First-principles data

Task: estimate the PBEsol on rescaled r²SCAN geometries result for the Ge_Cu-O_i pair in cubic copper in Fm3̄m (108-site supercell, pair distance 1.82 Å, no shared host neighbors, O coordinated to 3 Cu) (remark: not checked against measurements).
Answer: binding energy (positive if they attract) -0.216 eV

Q: What does RPBE on rescaled r²SCAN geometries give for the Mo_Ru-C_i pair in hexagonal ruthenium metal in P6₃/mmc (96-site supercell, pair separation 4.53 Å, 1 common host neighbor, C coordinated by 6 Ru) (remark: not checked against measurements; may not be converged with the k-mesh)?
A: The binding energy (positive if they attract) is 0.007 eV.

Task: estimate the PBEsol on rescaled r²SCAN geometries result for the W_Mo-H_i pair in cubic molybdenum in Im3̄m (periodic simulation cell of 108 sites) (remark: not checked against measurements).
Answer: binding energy (of the most stable configuration found, positive if they attract) 0.001 eV

Task: estimate the HSE06+rVV10 on r²SCAN+rVV10 geometries result for one Ca atom on free-standing monolayer h-BN with a six-atom hole (one ring) (remark: the same calculation in r2SCAN+rVV10 missed its lab check).
Answer: binding energy (at its deepest site, against the free atom, positive if bound) 5.95 eV and energy relative to an adatom on the pristine sheet (at its deepest site) -5.73 eV

Q: What does RPBE on r²SCAN+rVV10 geometries give for Cd adatom on a free-standing 1T-HfSe₂ monolayer containing a single top-layer Se vacancy (remark: the same calculation in r2SCAN+rVV10 missed its lab check)?
A: The binding energy (at its deepest site, against the free atom, positive if bound) is 0.46 eV, the energy relative to the free atom (at the transition state for passing through) is 2.42 eV, the energy relative to an adatom on the pristine sheet (at its deepest site) is -0.62 eV and the energy relative to an adatom on the pristine sheet (at the transition state for passing through) is 2.26 eV.

Task: estimate the RPBE on r²SCAN+rVV10 geometries result for Ca adatom on a free-standing 1T-TiS₂ monolayer containing a single top-layer S vacancy (remark: the same calculation in r2SCAN+rVV10 missed its lab check).
Answer: binding energy (at its deepest site, against the free atom, positive if bound) 3.87 eV, energy relative to the free atom (at the transition state for passing through) -1.30 eV, energy relative to an adatom on the pristine sheet (at its deepest site) 0.26 eV and energy relative to an adatom on the pristine sheet (at the transition state for passing through) 2.83 eV

Task: estimate the HSE06+rVV10 on r²SCAN+rVV10 geometries result for single Y adatom on a free-standing pristine 1T-SnS₂ monolayer (remark: the same calculation in r2SCAN+rVV10 missed its lab check; may not be converged; a lower state that displaces an atom of the sheet isn't counted).
Answer: binding energy (at its deepest site, against the free atom, positive if bound) 5.85 eV

Task: estimate the PBEsol on rescaled r²SCAN geometries result for the As_Si–N_Ni pair with N off-center in orthorhombic nickel monosilicide in Pnma (MnP-type structure, 96-site supercell, pair separation 2.82 Å, lattice-site separation 2.36 Å, no shared host neighbors, N coordinated by 3 Si and 1 Ni) (remark: not checked against measurements; may include binding to the vacancy beside N; the interaction reaches far, so further shells and periodic images may matter).
Answer: binding energy (positive if they attract) 0.178 eV

Task: estimate the rev-vdW-DF2 on r²SCAN+rVV10 geometries result for single Mo adatom on a free-standing pristine 1T-PtS₂ monolayer (remark: the same calculation in r2SCAN+rVV10 missed its lab check; at its deepest site the atom has taken the place of one Pt, which it pushed off).
Answer: binding energy (at its deepest site, against the free atom, positive if bound) 4.89 eV

Q: What does HSE06+rVV10 on r²SCAN+rVV10 geometries give for one Zn atom on substrate-free monolayer 1H-WSe₂ with a W-centred vacancy including three of its first-shell Se atoms (cut from the top face) (remark: the same calculation in r2SCAN+rVV10 missed its lab check)?
A: The binding energy (at its deepest site, against the free atom, positive if bound) is 1.77 eV, the energy relative to the free atom (at the transition state for passing through) is -1.45 eV, the energy relative to an adatom on the pristine sheet (at its deepest site) is -1.55 eV and the energy relative to an adatom on the pristine sheet (at the transition state for passing through) is -1.23 eV.

Task: estimate the RPBE-D3(0) on r²SCAN+rVV10 geometries result for one O atom on a free-standing graphene sheet bearing a Stone–Wales defect (remark: barely checked against measurements).
Answer: binding energy (at its deepest site, against the free atom, positive if bound) 3.35 eV, energy relative to ½ O2 (at its deepest site) -0.46 eV and energy relative to an adatom on the pristine sheet (at its deepest site) -1.53 eV

Q: What does HSE06+rVV10 on r²SCAN+rVV10 geometries give for Ga single atom + 2 V_S (adjacent, both top layer) in free-standing 1H-WS₂ monolayer (remark: the same calculation in r2SCAN+rVV10 missed its lab check)?
A: The binding energy (at its deepest site, against the free atom, positive if bound) is 2.49 eV, the energy relative to the free atom (at the transition state for passing through) is 1.47 eV, the energy relative to an adatom on the pristine sheet (at its deepest site) is -1.48 eV and the energy relative to an adatom on the pristine sheet (at the transition state for passing through) is 2.47 eV.

Q: What does r²SCAN+rVV10 give for single Nb atom on freestanding 1T-PtS₂ monolayer with two S vacancies at nearest sites on opposite faces (remark: this method missed its lab check; the empty opening is metastable; at its deepest site the atom has taken the place of one Pt, which it pushed off; a lower state that displaces an atom of the sheet isn't counted)?
A: The binding energy (at its deepest site, against the free atom, positive if bound) is 7.00 eV and the energy relative to bulk Nb (at its deepest site) is -0.24 eV.

Q: What does HSE06+rVV10 on r²SCAN+rVV10 geometries give for a single Ta adatom on free-standing pristine monolayer 1H-MoS₂ under 6% biaxial tensile strain (remark: the same calculation in r2SCAN+rVV10 missed its lab check)?
A: The binding energy (at its deepest site, against the free atom, positive if bound) is 7.94 eV.

Q: What does RPBE on rescaled r²SCAN geometries give for the Mn-Mn pair (Mn on Rh's site) in Rh in Fm-3m (108-site supercell) (remark: the same calculation in r2SCAN missed its lab check on indium's pairs in Cu and Ag)?
A: The binding energy (of the most stable configuration found, positive if they attract) is -0.002 eV.

Q: What does HSE06+rVV10 on r²SCAN+rVV10 geometries give for one Cs atom on a free-standing 1H-MoTe₂ sheet with an isolated Mo vacancy (remark: the same calculation in r2SCAN+rVV10 missed its lab check)?
A: The binding energy (at its deepest site, against the free atom, positive if bound) is 2.67 eV, the energy relative to the free atom (at the transition state for passing through) is 0.85 eV, the energy relative to an adatom on the pristine sheet (at its deepest site) is -0.88 eV and the energy relative to an adatom on the pristine sheet (at the transition state for passing through) is 2.64 eV.

Task: estimate the RPBE on rescaled r²SCAN geometries result for the Mn_Cu-O_i pair in tetragonal copper dialuminide in I4/mcm (theta phase, supercell of 96 atoms when defect-free) (remark: not checked against measurements; the functionals find different magnetic states).
Answer: binding energy (of the most stable configuration found, positive if they attract) 0.083 eV

Q: What does r²SCAN+rVV10 give for single Cd adatom on a free-standing pristine GaS monolayer (remark: this method missed its lab check)?
A: The binding energy (at its deepest site, against the free atom, positive if bound) is 0.15 eV, the energy relative to the free atom (at the transition state for passing through) is 2.56 eV, the energy relative to bulk Cd (at its deepest site) is 1.18 eV and the energy relative to bulk Cd (at the transition state for passing through) is 3.89 eV.

Task: estimate the RPBE-D3(0) on r²SCAN+rVV10 geometries result for one O atom on free-standing monolayer h-BN with a four-atom hole (one N and its three neighbours) whose 6 rim atoms are replaced by O (remark: barely checked against measurements).
Answer: binding energy (at its deepest site, against the free atom, positive if bound) 2.01 eV, energy relative to ½ O2 (at its deepest site) 0.87 eV and energy relative to an adatom on the pristine sheet (at its deepest site) -0.41 eV

Q: What does rev-vdW-DF2 on r²SCAN+rVV10 geometries give for one Pb atom on a free-standing 1H-MoSe₂ monolayer with a top-bottom Se vacancy pair at the closest possible separation (remark: the same calculation in r2SCAN+rVV10 missed its lab check)?
A: The binding energy (at its deepest site, against the free atom, positive if bound) is 2.98 eV and the energy relative to an adatom on the pristine sheet (at its deepest site) is -1.91 eV.

Task: estimate the rev-vdW-DF2 on r²SCAN+rVV10 geometries result for Ca adatom on free-standing 1L 1H-WS₂ with one top-face S atom exchanged for O (remark: the same calculation in r2SCAN+rVV10 missed its lab check).
Answer: binding energy (at its deepest site, against the free atom, positive if bound) 1.62 eV, energy relative to the free atom (at the transition state for passing through) 5.52 eV, energy relative to an adatom on the pristine sheet (at its deepest site) -0.76 eV and energy relative to an adatom on the pristine sheet (at the transition state for passing through) 6.38 eV

Task: estimate the PBEsol on rescaled r²SCAN geometries result for Mn on one Co site paired with F displaced from the center of a second, vacant Co site in cubic cobalt metal in Fm3̄m (108-site supercell, pair separation 2.05 Å, lattice-site separation 2.48 Å, 2 common host neighbors, F coordinated by 2 Co) (remark: the same calculation in r2SCAN missed its lab check on indium's pairs in Cu and Ag; may include binding to the vacancy beside F).
Answer: binding energy (positive if they attract) 0.270 eV

Task: estimate the r²SCAN+rVV10 result for a single Na adatom on free-standing pristine monolayer 1H-WSe₂ under 6% biaxial tensile strain (remark: this method missed its lab check).
Answer: binding energy (at its deepest site, against the free atom, positive if bound) 1.70 eV, energy relative to the free atom (at the transition state for passing through) 1.26 eV, energy relative to bulk Na (at its deepest site) -0.57 eV and energy relative to bulk Na (at the transition state for passing through) 2.39 eV

Task: estimate the rev-vdW-DF2 on r²SCAN+rVV10 geometries result for one C atom on free-standing monolayer h-BN with a four-atom hole (one B and its three neighbours) (remark: barely checked against measurements).
Answer: binding energy (at its deepest site, against the free atom, positive if bound) 5.72 eV and energy relative to an adatom on the pristine sheet (at its deepest site) -4.58 eV

Q: What does PBEsol on rescaled r²SCAN geometries give for the Ti-O pair (Ti on Al's site and interstitial O) in RuAl in Pm-3m (CsCl type structure, 108-site supercell, 1.92 Å apart, sharing no host neighbours, O beside 1 Al) (remark: not checked against measurements)?
A: The binding energy (positive if they attract) is 0.323 eV.

Q: What does r²SCAN+rVV10 give for a single Mn adatom on free-standing pristine monolayer 1H-WSe₂ under 6% biaxial tensile strain (remark: this method missed its lab check)?
A: The binding energy (at its deepest site, against the free atom, positive if bound) is 2.04 eV, the energy relative to the free atom (at the transition state for passing through) is -0.76 eV, the energy relative to bulk Mn (at its deepest site) is 1.42 eV and the energy relative to bulk Mn (at the transition state for passing through) is 2.69 eV.

Q: What does RPBE on r²SCAN+rVV10 geometries give for isolated V atom on substrate-free 1H-WSe₂ single layer with a same-side Se vacancy pair on nearest-neighbour sites of the upper face (remark: the same calculation in r2SCAN+rVV10 missed its lab check)?
A: The binding energy (at its deepest site, against the free atom, positive if bound) is 3.74 eV, the energy relative to the free atom (at the transition state for passing through) is -1.02 eV, the energy relative to an adatom on the pristine sheet (at its deepest site) is -2.58 eV and the energy relative to an adatom on the pristine sheet (at the transition state for passing through) is 0.13 eV.

Q: What does PBEsol on rescaled r²SCAN geometries give for Ti on one Al site paired with F displaced from the center of a second, vacant Al site in cubic aluminium in Fm3̄m (108-site supercell, pair separation 3.52 Å, lattice-site separation 3.99 Å, 2 common host neighbors, F coordinated by 3 Al) (remark: the same calculation in r2SCAN missed its lab check on indium's pairs in Cu and Ag; may include binding to the vacancy beside F; the interaction reaches far, so further shells and periodic images may matter; may not be converged with the k-mesh)?
A: The binding energy (positive if they attract) is 0.101 eV.